Computed values

| Crystal | Symmetry | System | Method | Result |
|---|---|---|---|---|
| MgAl2Ge2 | P-3m1 | - | DFT (r2SCAN) | density of states within about 0.2 eV of the Fermi level 0.103 states/eV per atom |
| HfN | P63/mmc | - | MS2 | density of states within about 0.2 eV of the Fermi level 0.355 states/eV per atom; mean Fermi velocity 5.105 10⁵ m/s; energy relative to the rocksalt structure 367.3 meV/atom |
| potassium scandium titanium oxide KScTi<sub>2</sub>O<sub>6</sub> | No. 123 | - | DFT (PBE) | lattice constant a 3.876 Å; lattice constant c 7.675 Å; density 3.971 g/cm³; mean distance to the nearest neighbour 2.072 Å |
| Na<sub>3</sub>As (trisodium arsenide) | No. 194 | - | DFT (LDA) | elastic constant C33 65.10 GPa; elastic constant C44 11.53 GPa; Poisson's ratio (Hill average) 0.248; longitudinal speed of sound in a polycrystal 4.353 km/s; transverse speed of sound in a polycrystal 2.521 km/s; elastic Debye temperature 291.2 K |
| strontium nickel germanide SrNi<sub>2</sub>Ge<sub>2</sub> | No. 139 | at a pressure of 9 GPa | AM05 | volume 16.0 Å³/atom |
| intermetallic Ru<sub>3</sub>Rh<sub>2</sub>NiAl<sub>6</sub> | No. 71 | - | SevenNet-l3i5 (machine-learned potential) | lowest optical phonon at the zone centre (negative if imaginary) 95.34 cm⁻¹ |
| indium gallium aluminum arsenide In<sub>2</sub>GaAlAs<sub>4</sub> | No. 25 | - | r2SCAN0 | calculated smallest direct gap 1.745 eV |
| SrLaGaO4 | I4mm | -0.5% biaxial strain in the (100) plane | HSE06@PBE | calculated band gap 5.23 eV |
| Rb<sub>2</sub>TeO<sub>3</sub> (rubidium tellurite) | No. 12 | biaxially strained by +2% in the (010) plane | DFT (PBEsol) | energy relative to the unstrained cell 1.665 meV/atom; mean in-plane stress, positive in tension 0.671 GPa |
| InGa3Se4 | P3m1 | +1% biaxial strain in the (0001) plane | HSE06+D3(BJ) | calculated band gap 1.14 eV |
| intermetallic TaMnFe | No. 38 | uniaxial [100] strain of -3% | DFT (r2SCAN) | density of states within about 0.4 eV of the Fermi level 0.919 states/eV per atom; spin polarisation near the Fermi level 21.10 %; largest spin moment on one atom 1.954 μB |
| ω-tungsten diboride | - | at a pressure of 8 GPa | DFT (PBEsol) | density of states within about 0.4 eV of the Fermi level 0.258 states/eV per atom |